LAK on r²SCAN geometries gives an O atom (bonded to 1 Ga and 3 Zn; to 1 Ga and 2 Zn without the defect; 3.19 Å from the defect) at an O vacancy holding one H (charge +1; as H on metal; the missing O was bonded to 1 In and 2 Zn; nearest metals Zn at 1.8 Å, In at 2.2 Å, Zn at 2.3 Å, In at 2.8 Å and Ga at 3.1 Å) in non-crystalline InGaZnO4 formed by cooling at 270 kelvin per picosecond (remark: such values missed their lab check; a learned potential made the glass; includes a lasting rearrangement of the glass) a ¹⁷O NMR quadrupolar coupling parameter C_Q of -3.68 MHz.
HSE06 on r²SCAN geometries predicts that an O atom (bonded to 1 In and 2 Ga at 1.84 to 2.16 Å) in In-Ga-O in the amorphous phase (In:Ga at. ratio 1:1) (no defects, quench #4) (remark: such values missed their lab check; a learned potential made the glass) has a ¹⁷O NMR quadrupolar coupling parameter C_Q of 4.15 MHz.
LAK on r²SCAN geometries predicts that an O atom (neighbours Ga at 2.01 Å (which has 5 O), In at 2.03 Å (4 O), In at 2.27 Å (5 O), In at 2.27 Å (5 O); 2.59 Å from the defect) at an O vacancy (charge 0; the missing O was bonded to 4 In; nearest metals In at 1.7 Å, In at 1.9 Å, In at 2.4 Å, In at 2.7 Å and In at 3.6 Å) in amorphous oxide with a metal composition of In:Ga:Zn = 2:1:1 (remark: such values missed their lab check; a learned potential made the glass) has a ¹⁷O NMR quadrupolar coupling parameter C_Q of -2.01 MHz and an asymmetry ηQ of the quadrupole coupling tensor of 0.53.
LAK on r²SCAN geometries gives an O atom (bonded to 3 Ga; 2.93 Å from the defect) at an O vacancy (charge 0; the missing O was bonded to 1 In and 2 Ga; nearest metals In at 1.5 Å, Ga at 1.8 Å, Ga at 2.5 Å, Ga at 3.4 Å and Ga at 3.7 Å) in In-Ga-O in the amorphous phase (In:Ga at. ratio 1:5) (remark: such values missed their lab check; a learned potential made the glass) a ¹⁷O NMR quadrupolar coupling parameter C_Q of 4.88 MHz.